Calculated properties

Formula; Space group; Case; Functional; Remark; Result
Cu2Al3; P-3m1; free-standing 2 nm thick (0001) film, 20 atomic layers, both faces Al-terminated and cut 0.95 Å above the next Cu layer, 300 K, current along [1-100]; DFT-r2SCAN; "not checked against measurements; magnetic here, unlike the bulk, perhaps spuriously; another spin state competes"; "ballistic conductance per unit width for a Fermi level shift of -0.2 eV 15.7 G₀/nm; ballistic conductance per unit width for a Fermi level shift of -0.1 eV 15.6 G₀/nm; ballistic conductance per unit width for a Fermi level shift of +0.1 eV 14.8 G₀/nm; ballistic conductance per unit width for a Fermi level shift of +0.2 eV 14.4 G₀/nm"
TaSi2; P6222; free-standing 1.09 nm thick (0001) film, 5 atomic layers, 300 K, current along [10-10]; PBEsol on rescaled r²SCAN geometries; not checked against measurements; "ballistic conductance per unit width for a Fermi level shift of -0.2 eV 7.16 G₀/nm; ballistic conductance per unit width for a Fermi level shift of -0.1 eV 7.80 G₀/nm; ballistic conductance per unit width for a Fermi level shift of +0.1 eV 8.65 G₀/nm; ballistic conductance per unit width for a Fermi level shift of +0.2 eV 7.73 G₀/nm"
cubic platinum; Fm-3m; unsupported 1.13-nm-thick nanosheet with (111) faces, made, 5 layers of atoms, upper face decorated with ordered chlorine adatoms (7.5 nm⁻²), J ∥ [10-1], T = 300 K; r²SCAN on rescaled PBEsol geometries; "not checked against measurements; the adsorbed atoms are so close that they probably repel and overlap"; "ballistic conductance per unit width for a Fermi level shift of -0.2 eV 20.9 G₀/nm; ballistic conductance per unit width for a Fermi level shift of -0.1 eV 21.6 G₀/nm; ballistic conductance per unit width for a Fermi level shift of +0.1 eV 16.9 G₀/nm; ballistic conductance per unit width for a Fermi level shift of +0.2 eV 14.7 G₀/nm"
hexagonal Al3Ir; P6_3/mmc; unsupported 0.64-nm-thick nanosheet with (11-20) faces, made, 3-layer slab at 300 K, current in the [0001] direction; DFT-r2SCAN; not checked against measurements; "ballistic conductance per unit width for a Fermi level shift of -0.2 eV 3.66 G₀/nm; ballistic conductance per unit width for a Fermi level shift of -0.1 eV 3.14 G₀/nm; ballistic conductance per unit width for a Fermi level shift of +0.1 eV 3.47 G₀/nm; ballistic conductance per unit width for a Fermi level shift of +0.2 eV 3.02 G₀/nm"
hexagonal vanadium disilicide; P6_222; unsupported 0.74-nm-thick nanosheet with (10-11) faces, made, 16 atomic planes, both surfaces truncated at the Si plane 0.60 Å above the next Si plane, current in the [11-2-3] direction at 300 K; RPBE on rescaled r²SCAN geometries; "not checked against measurements; functionals differ widely on its moments"; "ballistic conductance per unit width for a Fermi level shift of -0.2 eV 2.67 G₀/nm; ballistic conductance per unit width for a Fermi level shift of -0.1 eV 2.66 G₀/nm; ballistic conductance per unit width for a Fermi level shift of +0.1 eV 2.17 G₀/nm; ballistic conductance per unit width for a Fermi level shift of +0.2 eV 2.38 G₀/nm"
PdSi; Pnma; free-standing 0.69 nm thick (010) film, 4 atomic layers, 300 K, current along [001]; PBEsol + non-self-consistent spin-orbit coupling on rescaled r²SCAN geometries; not checked against measurements; "ballistic conductance per unit width for a Fermi level shift of -0.2 eV 2.90 G₀/nm; ballistic conductance per unit width for a Fermi level shift of -0.1 eV 3.40 G₀/nm; ballistic conductance per unit width for a Fermi level shift of +0.1 eV 3.29 G₀/nm; ballistic conductance per unit width for a Fermi level shift of +0.2 eV 3.50 G₀/nm"
TaC; Fm-3m; free-standing 1.34 nm thick (100) film, 6 atomic layers, 300 K, current along [011]; DFT-r2SCAN; not checked against measurements; "conductance per unit width in the ballistic limit 16.9 G₀/nm; Sharvin conductance per unit cross section GSh/A 0.977 ×10¹⁵ S/m²; specific ballistic conductance (G/A) divided by its bulk value 0.910; relative conductivity σ/σ_bulk (constant-τ approximation, same τ for both) 0.837"
hexagonal rhenium; P6_3/mmc; unsupported 1.05-nm-thick nanosheet with (10-11) faces, made, 10 atomic layers, both surfaces Re-terminated and cleaved 0.35 Å above the next layer, T = 300 K, transport along [1-210]; RPBE on rescaled r²SCAN geometries; not checked against measurements; "ballistic conductance per unit width for a Fermi level shift of -0.2 eV 15.8 G₀/nm; ballistic conductance per unit width for a Fermi level shift of -0.1 eV 15.7 G₀/nm; ballistic conductance per unit width for a Fermi level shift of +0.1 eV 15.3 G₀/nm; ballistic conductance per unit width for a Fermi level shift of +0.2 eV 16.5 G₀/nm"
cubic triniobium aluminide; Pm-3n; unsupported 0.2-nm-thick nanosheet with (100) faces, made, thickness 1 atomic layer, Al/Nb-terminated on both sides, T = 300 K, transport along the more conducting of the in-plane <100> axes; PBEsol on rescaled r²SCAN geometries; "not checked against measurements; functionals differ widely on its moments"; "conductance per unit width in the ballistic limit 3.15 G₀/nm; Sharvin conductance per unit cross section GSh/A 1.26 ×10¹⁵ S/m²; specific ballistic conductance (G/A) divided by its bulk value 1.30; relative conductivity σ/σ_bulk (constant-τ approximation, same τ for both) 3.51; percentage of ballistic conductance carried by majority-spin electrons 32 %"
cubic purple plague; Fm-3m; unsupported 0.21-nm-thick nanosheet with (110) faces, made, 1 monolayer, 300 K, transport along [001]; RPBE on rescaled r²SCAN geometries; not checked against measurements; "ballistic conductance per unit width for a Fermi level shift of -0.2 eV 3.34 G₀/nm; ballistic conductance per unit width for a Fermi level shift of -0.1 eV 3.59 G₀/nm; ballistic conductance per unit width for a Fermi level shift of +0.1 eV 3.55 G₀/nm; ballistic conductance per unit width for a Fermi level shift of +0.2 eV 2.96 G₀/nm"
tetragonal tantalum phosphide; I4_1md; unsupported 0.57-nm-thick nanosheet with (001) faces, made, non-symmetric slab, 4 layers of atoms, tantalum-terminated upper face decorated with ordered fluorine adatoms (9 nm⁻²), at 300 K, current parallel to the more resistive <100> axis in the film plane; PBEsol on rescaled r²SCAN geometries; not checked against measurements; "ballistic conductance per unit width for a Fermi level shift of -0.2 eV 2.74 G₀/nm; ballistic conductance per unit width for a Fermi level shift of -0.1 eV 2.49 G₀/nm; ballistic conductance per unit width for a Fermi level shift of +0.1 eV 2.77 G₀/nm; ballistic conductance per unit width for a Fermi level shift of +0.2 eV 2.50 G₀/nm"
trigonal ditantalum nitride; P-3m1; unsupported 1.87-nm-thick nanosheet with (01-11) faces, made, atomic layers: 24, termination: Ta on N (both faces), unrelaxed first interlayer spacing: 0.18 Å, temperature: 300 K, current direction: [2-1-10]; DFT-r2SCAN; not checked against measurements; "ballistic conductance per unit width for a Fermi level shift of -0.2 eV 11.1 G₀/nm; ballistic conductance per unit width for a Fermi level shift of -0.1 eV 12.9 G₀/nm; ballistic conductance per unit width for a Fermi level shift of +0.1 eV 15.2 G₀/nm; ballistic conductance per unit width for a Fermi level shift of +0.2 eV 15.5 G₀/nm"
hexagonal tantalum nitride; P-6m2; unsupported 3.03-nm-thick nanosheet with (0001) faces, made, 21 atomic layers, Ta-terminated on both sides, T = 300 K, transport along [1-100]; PBEsol on rescaled r²SCAN geometries; "not checked against measurements; functionals differ widely on its moments"; "ballistic conductance per unit width for a Fermi level shift of -0.2 eV 11.7 G₀/nm; ballistic conductance per unit width for a Fermi level shift of -0.1 eV 10.9 G₀/nm; ballistic conductance per unit width for a Fermi level shift of +0.1 eV 8.14 G₀/nm; ballistic conductance per unit width for a Fermi level shift of +0.2 eV 7.10 G₀/nm"
cubic gold; Fm-3m; unsupported 0.71-nm-thick nanosheet with (111) faces, made, 3 layers of atoms, upper face decorated with ordered nitrogen adatoms (6.8 nm⁻²), J ∥ [10-1], T = 300 K; RPBE on rescaled r²SCAN geometries; not checked against measurements; "conductance per unit width in the ballistic limit 4.43 G₀/nm; Sharvin conductance per unit cross section GSh/A 0.472 ×10¹⁵ S/m²; specific ballistic conductance (G/A) divided by its bulk value 0.540; relative conductivity σ/σ_bulk (constant-τ approximation, same τ for both) 0.294; ballistic conductance relative to the clean film along the same crystal direction 0.507"
cubic Al2Sc; Fd-3m; unsupported 0.62-nm-thick nanosheet with (110) faces, made, 5 atomic layers, Al-terminated on both sides, T = 300 K, transport along [001]; PBEsol on rescaled r²SCAN geometries; "not checked against measurements; functionals differ widely on its moments"; "ballistic conductance per unit width for a Fermi level shift of -0.2 eV 4.42 G₀/nm; ballistic conductance per unit width for a Fermi level shift of -0.1 eV 5.57 G₀/nm; ballistic conductance per unit width for a Fermi level shift of +0.1 eV 3.58 G₀/nm; ballistic conductance per unit width for a Fermi level shift of +0.2 eV 4.28 G₀/nm"
RhSi; Pnma; free-standing 0.77 nm thick (010) film, 5 atomic layers, 300 K, current along [001]; DFT-r2SCAN; "not checked against measurements; magnetic here, unlike the bulk, perhaps spuriously; functionals differ widely on its moments"; "ballistic conductance per unit width for a Fermi level shift of -0.2 eV 2.75 G₀/nm; ballistic conductance per unit width for a Fermi level shift of -0.1 eV 2.86 G₀/nm; ballistic conductance per unit width for a Fermi level shift of +0.1 eV 3.05 G₀/nm; ballistic conductance per unit width for a Fermi level shift of +0.2 eV 3.20 G₀/nm"
Pt2Si; I4/mmm; free-standing 0.4 nm thick (001) film, 3 atomic layers, both faces Si-terminated, 300 K, current along [010]; RPBE on rescaled r²SCAN geometries; not checked against measurements; "ballistic conductance per unit width for a Fermi level shift of -0.2 eV 1.37 G₀/nm; ballistic conductance per unit width for a Fermi level shift of -0.1 eV 1.48 G₀/nm; ballistic conductance per unit width for a Fermi level shift of +0.1 eV 1.63 G₀/nm; ballistic conductance per unit width for a Fermi level shift of +0.2 eV 1.68 G₀/nm"
cubic zirconium nitride; Fm-3m; unsupported 1.13-nm-thick nanosheet with (110) faces, made, 7-layer slab at 300 K, current in the [001] direction; PBEsol on rescaled r²SCAN geometries; not checked against measurements; "ballistic conductance per unit width for a Fermi level shift of -0.2 eV 10.5 G₀/nm; ballistic conductance per unit width for a Fermi level shift of -0.1 eV 11.4 G₀/nm; ballistic conductance per unit width for a Fermi level shift of +0.1 eV 12.3 G₀/nm; ballistic conductance per unit width for a Fermi level shift of +0.2 eV 12.3 G₀/nm"
Co; P63/mmc; free-standing 0.79 nm thick (0001) film, 4 atomic layers, with 9.6 H atoms/nm² adsorbed in an ordered layer on the top face, 300 K, current along [11-20]; DFT-PBEsol; not checked against measurements; "ballistic conductance per unit width for a Fermi level shift of -0.2 eV 9.16 G₀/nm; ballistic conductance per unit width for a Fermi level shift of -0.1 eV 9.78 G₀/nm; ballistic conductance per unit width for a Fermi level shift of +0.1 eV 11.7 G₀/nm; ballistic conductance per unit width for a Fermi level shift of +0.2 eV 12.8 G₀/nm"
Pd2Al3; P-3m1; free-standing 1.9 nm thick (10-10) film, 16 atomic layers, both faces Al-terminated, 300 K, current along [0001]; PBEsol on rescaled r²SCAN geometries; not checked against measurements; "conductance per unit width in the ballistic limit 8.56 G₀/nm; Sharvin conductance per unit cross section GSh/A 0.350 ×10¹⁵ S/m²; specific ballistic conductance (G/A) divided by its bulk value 0.760; relative conductivity σ/σ_bulk (constant-τ approximation, same τ for both) 0.688"
tetragonal tantalum arsenide; I4_1md; unsupported 1.17-nm-thick nanosheet with (001) faces, made, asymmetric slab of 8 atomic layers, ordered H adlayer (8.4 atoms/nm²) on the Ta-terminated top surface, 300 K, transport along the higher-conductivity in-plane <100> direction; PBEsol on rescaled r²SCAN geometries; not checked against measurements; "ballistic conductance per unit width for a Fermi level shift of -0.2 eV 8.01 G₀/nm; ballistic conductance per unit width for a Fermi level shift of -0.1 eV 8.37 G₀/nm; ballistic conductance per unit width for a Fermi level shift of +0.1 eV 5.42 G₀/nm; ballistic conductance per unit width for a Fermi level shift of +0.2 eV 4.50 G₀/nm"
tetragonal copper dialuminide; I4/mcm; unsupported 1.12-nm-thick nanosheet with (101) faces, made, 18 atomic layers, Al termination top and bottom, bulk-truncated d12(Al–Cu) = 0.34 Å, ordered N adatoms (4.3 nm⁻²) on the top face only, 300 K, I ∥ [1-1-1]; DFT-r2SCAN; "not checked against measurements; partly reconstructed from the ideal cut"; "conductance per unit width in the ballistic limit 6.14 G₀/nm; Sharvin conductance per unit cross section GSh/A 0.424 ×10¹⁵ S/m²; specific ballistic conductance (G/A) divided by its bulk value 0.443; relative conductivity σ/σ_bulk (constant-τ approximation, same τ for both) 0.261"
cubic ScAl; Pm-3m; unsupported 0.51-nm-thick nanosheet with (100) faces, made, 3 atomic layers, Al-terminated on both sides, T = 300 K, transport along [010]; PBEsol on rescaled r²SCAN geometries; not checked against measurements; "ballistic conductance per unit width for a Fermi level shift of -0.2 eV 5.78 G₀/nm; ballistic conductance per unit width for a Fermi level shift of -0.1 eV 5.13 G₀/nm; ballistic conductance per unit width for a Fermi level shift of +0.1 eV 3.64 G₀/nm; ballistic conductance per unit width for a Fermi level shift of +0.2 eV 3.25 G₀/nm"
NbP; I41md; free-standing 0.67 nm thick (100) film, 4 atomic layers, with 2.6 O atoms/nm² adsorbed in an ordered layer on the top face, 300 K, current along [010]; PBEsol on rescaled r²SCAN geometries; "not checked against measurements; functionals differ widely on its moments"; "ballistic conductance per unit width for a Fermi level shift of -0.2 eV 3.30 G₀/nm; ballistic conductance per unit width for a Fermi level shift of -0.1 eV 2.67 G₀/nm; ballistic conductance per unit width for a Fermi level shift of +0.1 eV 2.90 G₀/nm; ballistic conductance per unit width for a Fermi level shift of +0.2 eV 3.18 G₀/nm"